DFT results

We ran r2SCAN on the (111) surface of antiperovskite La3InN (space group Pm-3m) and found that its work function is 3.20 eV.
We ran r2SCAN+rVV10 on the LuRh3C (111) surface (space group Pm-3m) and found that its work function is 4.79 eV.
In experiments on MnSe2 (P-3m1), the saturation moment per atom is 1.3 μB (monolayer, film, approximate, MBE-grown on GaSe-seeded GaAs). We ran r2SCAN on 1T-manganese diselenide (remark: the magnetic order is undecided) and found that its net magnetic moment is 1.00 μB per atom.
In the lab, TiO2 (I41/amd) shows a density of 3.894 g/cm³ (anatase, 298 K, X-ray density from lattice parameters) and a cohesive energy of 6.5625 eV per atom (anatase, 0 K). We ran r2SCAN+rVV10 on anatase (titanium(IV) oxide) and found that its density is 3.91 g/cm³, its energy above competing phases is 7 meV/atom and its cohesive energy is 6.91 eV/atom.
When the (010) surface of ZnGaON (space group Pca21) is calculated with r2SCAN, the ionization potential is 5.61 eV.
We ran r2SCAN+rVV10 on strontium thioindate (SrIn2S4) (space group Pnma) and found that its density is 4.74 g/cm³, its energy above competing phases is -46 meV/atom and its cohesive energy is 4.10 eV/atom.
When the HgZn2S3 (100) surface (space group Imm2) is calculated with r2SCAN+rVV10, the surface energy is 0.55 J/m².
We ran PBEsol on ZrNbNi6 (space group P-6m2) and found that its volume is 12.2 Å³ per atom.
We ran r2SCAN on a S_i center in IrGe (space group Pnma) and found that its binding energy of one added S atom is -1.89 eV, its volume that one added S atom takes up is 19.7 Å³ and its change of the cell's net moment with one S atom added is 0.00 μB.
We ran r2SCAN+rVV10 on Sr2Ag2NiO2Se2 (space group I4/mmm) and found that its formation energy is -1.53 eV per atom.
We ran r2SCAN+rVV10 on Ge(TeO3)2 (space group P21/c) and found that its shear modulus is 26 GPa and its Young's modulus is 66 GPa.
We ran the study of doping limits (r2SCAN, against HSE06's band edges) on Ca4HfN4 (space group P-1) and found that its n-type doping limit below the conduction-band bottom is -0.55 eV, its p-type doping limit above the valence-band top is 0.69 eV and its lower doping limit is -0.55 eV.